Task: estimate the r2SCAN+U result for Tl3SrNi2F9 (P-3m1, no. 164).
Answer: net magnetic moment 0.00 μB per atom

Q: What does r2SCAN+U give for MoO2 (Pnma)?
A: The net magnetic moment is 0.67 μB per atom.

Task: estimate the r2SCAN result for Ni5Sn (C2/m, no. 12).
Answer: net magnetic moment 0.29 μB per atom

Task: estimate the r2SCAN+rVV10 result for CaInNpCl6 (P-31c, no. 163).
Answer: net magnetic moment 0.44 μB per atom